r2SCAN+U run on iron(II) molybdate (I4_1md, no. 109) finished: B0 = 203 GPa
r2SCAN run on La3AgO5 (C2/m, no. 12) finished: theoretical smallest direct gap = 3.16 eV
r2SCAN run on MnIrB (Pnma, no. 62) finished: formation energy per atom = -0.4 eV/atom
r2SCAN run on Ba2Sb (I4/mmm, no. 139) finished: volume = 44 Å3/atom
r2SCAN+U run on HfV2O5 (P21/c) finished: theoretical smallest direct gap = 1.06 eV
r2SCAN+U+rVV10 run on MnF3 (I41/a) finished: magnetization M = 1.0 μ_B/atom
r2SCAN+U run on MnFe3F10 (P1, no. 1) finished: calculated density = 3.70 g cm⁻³
r2SCAN+rVV10 run on Cu2Pd3Te4 (Fd-3m, no. 227) finished: magnetization M = 0.0 μ_B/atom
HSE06 run on Cs4MnFe3O8 (P4_2/m, no. 84) finished: formation energy per atom = -1.6 eV/atom
r2SCAN run on Mg2MoCr3C2 (P6_3/mmc, no. 194) finished: volume = 13 Å3/atom
derived from AFQMC on cohesion (with the RPA's size correction) run on kesterite Cu2ZnSiS4 (I-4) finished: correlation component E_coh^corr of the cohesive energy = 1.74 eV/atom
r2SCAN run on Nb33B6N14 (P321), (10-13) surface finished: surface energy per unit area = 2.8 J/m^2